compound & symmetry & system & functional & average outward displacement of the defect's nearest neighbors [Å] & displacement d$_{max}$ of the most displaced host atom [Å] \\
\hline
LaPb$_3$ & P4/mmm, no. 123 & V$_{La}^{0}$ defect, 32-atom simulation cell, +1% equibiaxial strain parallel to (001) & GGA-PBEsol & -0.110 & 0.114 \\